Task: estimate the binary-encounter-Bethe (BEB) theory on G0W0 levels//ωB97X-D3(BJ) result for gaseous Co(MeCp)(chd) (name: (1,3-cyclohexadiene)(methylcyclopentadienyl)cobalt) (remark: not checked against measurements).
Answer: electron-impact TICS at 50 eV 33.1 Å², electron-impact TICS at 70 eV 35.2 Å², electron-impact TICS at 100 eV 34.6 Å², electron-impact TICS at 200 eV 28.2 Å², electron-impact TICS at 500 eV 17.0 Å² and electron-impact TICS at 1000 eV 10.5 Å²

Task: estimate the binary-encounter-Bethe (BEB) theory on Hartree-Fock orbitals with an ωB97M-V threshold result for gaseous Co(iPr-amd)2 (name: bis(N,N'-diisopropylacetamidinato)cobalt) (remark: not checked against measurements; its ionization threshold is unsure).
Answer: electron-impact TICS at 50 eV 47.0 Å², electron-impact TICS at 70 eV 50.7 Å², electron-impact TICS at 100 eV 50.1 Å², electron-impact TICS at 200 eV 40.8 Å², electron-impact TICS at 500 eV 24.4 Å² and electron-impact TICS at 1000 eV 15.0 Å²

Q: What does binary-encounter-Bethe (BEB) theory on G0W0 levels//ωB97X-D3(BJ) give for gaseous RhMe(CO) (name: carbonyl(methyl)rhodium) (remark: not checked against measurements)?
A: The electron-impact TICS at 50 eV is 13.3 Å², the electron-impact TICS at 70 eV is 14.0 Å², the electron-impact TICS at 100 eV is 13.7 Å², the electron-impact TICS at 200 eV is 11.2 Å², the electron-impact TICS at 500 eV is 6.73 Å² and the electron-impact TICS at 1000 eV is 4.12 Å².

Task: estimate the binary-encounter-Bethe (BEB) theory on G0W0 levels//ωB97X-D3(BJ) result for gaseous Mo(C2H4) (name: (ethylene)molybdenum) (remark: not checked against measurements).
Answer: electron-impact TICS at 50 eV 14.2 Å², electron-impact TICS at 70 eV 14.3 Å², electron-impact TICS at 100 eV 13.5 Å², electron-impact TICS at 200 eV 10.3 Å², electron-impact TICS at 500 eV 5.93 Å² and electron-impact TICS at 1000 eV 3.56 Å²